According to r2SCAN, ErOF (space group No. 166) has an upper limit of the phonon spectrum of 593 cm-1, a maximum ω_LO(Γ) of 593 cm-1, a phonon band center of 297 cm-1, a Debye temperature from the mean phonon frequency of 570 K, a widest phononic band gap of 0 cm-1 and an energy of zero-point lattice vibrations of 55.2 meV atom⁻¹.
According to r2SCAN, Ca4BiPO (space group I4mm) has an upper limit of the phonon spectrum of 450 cm-1, a maximum ω_LO(Γ) of 418 cm-1, a phonon band center of 190 cm-1, a Debye temperature from the mean phonon frequency of 364 K, a widest phononic band gap of 10 cm-1 and an energy of zero-point lattice vibrations of 35.3 meV atom⁻¹.